At the rev-vdW-DF2//r2SCAN+rVV10 level, the reaction [C3H4F3S]* + MoCl5 → Cl* + [C3H4F3S]MoCl4 at a full inhibitor layer of CF3C2H4SH (bound by CF3C2H4SH + OH* → C3H4SF3* + H2O; 2.7 per nm²), less one molecule per cell, on amorphous Al2O3 with 7.2 OH per nm² (1.11 nm² cell) (remark: not checked against measurements; from a constrained structure, not a true saddle; one patch of a glass that a learned potential made; the products lie above the transition state; the slab has a lower form) shows a transition-state energy referenced to the reactants at infinite separation of -1.23 eV.
At the PBEsol ΔSCF on r2SCAN+rVV10 geometries level, a surface Zn atom (bonded to 3 O, and to Cl of the adsorbate; level with the adsorbate-free surface's top heavy atom; one of 2 alike) beside the adsorbed product of the step MoO2Cl2 → MoO2Cl* + Cl* on pristine wurtzite ZnO(10-10) (coverage = 0.75/nm2) (remark: its lab check passed, but had no case like this; the product may have lower forms) shows a Zn 2p3/2 binding energy shift relative to the substrate peak of 0.82 eV.
At the hybrid DFT (HSE06) level, Fe on Si's site in zinc-blende GeSi in F-43m shows a r_min(Fe–Ge), charge state q = 0 of 2.41 Å, an off-centre displacement of the Fe atom at charge 0 of 0.07 Å, a r_min(Fe–Ge), charge state q = -1 of 2.40 Å, an off-centre displacement of the Fe atom at charge -1 of 0.06 Å, a r_min(Fe–Ge), charge state q = -2 of 2.37 Å and an off-centre displacement of the Fe atom at charge -2 of 0.09 Å.
According to DD-r2SCAN, interstitial Rh in wurtzite GaN in P63mc (net spin 1 μB at charge +2 and 2 μB at charge +1) (remark: from an extrapolated curve; such barriers missed their lab check, and real ones can be far lower) has a classical thermal barrier for hole capture from the 1D configuration-coordinate model, starting charge state +1 of 0.24 eV.
According to DFT (PBEsol), Ir_5 on low-temperature (α) cristobalite SiO2(101), 4.9 F·nm⁻² (lowest-energy isomer identified, without surface reaction) (remark: the same calculation in r2SCAN+rVV10 missed its lab check; an atom lies within the surface; a lower flat form between the capping groups may have been missed; rests on an intact structure that is metastable against reacting with the surface; a cluster reacted with the surface in this method; the flat form may be barely stable, or a saddle; the flat form isn't level) has a cluster binding energy per atom vs. separated adatoms on the surface (positive = bound) of 3.11 eV and a ΔE for detaching one adatom to infinite separation on the surface of 4.19 eV.
At the optB86b-vdW level, a 3-layer WSe2 slab with the stacking sequence AbA BcB CbC (bottom-up stacking notation, uppercase anions) (remark: not checked against measurements) shows a unit-cell parameter frozen at the single-layer value of 3.297 Å, a binding energy per interface between layers of 25.05 meV Å⁻², an electrostatic potential offset between vacuum plateaus (top minus bottom) of -50.7 mV and a 2D polarization Pz (+z upward, normal to the layers) of -0.449 pC/m.
At the ωB97M-V//ωB97X-D3(BJ) level, the F⁻ + PdF2 dissociation channel of isolated PdF3⁻ (remark: not checked against measurements; a ground state's spin is unsure) shows a dissociation energy at 0 K of 3.20 eV.
At the rev-vdW-DF2 level, Ti–F bond cleavage (TiF* → Ti* + F*) on Si-terminated C49-TiSi2(021) in the a < c < b axis setting (remark: this method missed its lab check) shows a forward activation barrier from the adsorbed reactant of 1.04 eV.
At the rev-vdW-DF2//r2SCAN+rVV10 level, CF3COOH adsorbed on silicon (100)-(2×1) with one OH and one H on every dimer, the OH groups lined up on the same side of the row (coverage 0.85 per nm², reacted: 1 of its O on 1 Si, 1 of its C on 1 Si, inserted into a surface bond, and in the surface 1 Si-Si bond opened) (remark: not checked against measurements; other products may be lower) shows an adsorption energy with surface reaction, referenced to the gas-phase molecule (exothermic negative) of -1.26 eV.
According to DFT (r2SCAN), a Ga atom (bonded to 4 O at 1.79 to 1.90 Å) in amorphous InGaZnO4 (defect-free quenched configuration #8) (remark: such values missed their lab check; a learned potential made the glass) has a C_Q (e²qQ/h) of ⁷¹Ga of 19.1 MHz and an electric-field-gradient (EFG) asymmetry η of 0.48.
At the CCSD(T)//ωB97X-D3(BJ) level, dissociative electron ionisation of an isolated Ru(C2H4)(CO) molecule into Ru(CO)⁺, neutral C2H4 and 2 outgoing electrons (remark: not checked against measurements; some of this molecule's thresholds have a large triples correction; a ground state's spin is unsure) shows an Eth (thermochemical, 0 K) of 9.17 eV.
At the r2SCAN + Boltzmann transport with a constant relaxation time level, full-Heusler ScPt2Sn (crystal structure from r2SCAN) (remark: this method missed its lab check on Hall coefficients for a constant mean free path; the lattice has imaginary phonons at 295 K in one or more functionals) shows a low-field Hall coefficient R0 at T = 295 K of 0.900 ×10⁻¹⁰ m³/C.